Computed values

## interstitial H in a non-crystalline In-Ga-Zn mixed oxide (In:Ga:Zn = 10:1:1 by moles of metal), structure 4, 177 atoms per cell
r²SCAN + transition-state theory results
remark: a learned potential made the glass; not checked against measurements
ratio of proton to deuteron diffusivity at 100 °C: 1.9
ratio of proton to deuteron diffusivity at 200 °C: 1.7
ratio of proton to deuteron diffusivity at 300 °C: 1.6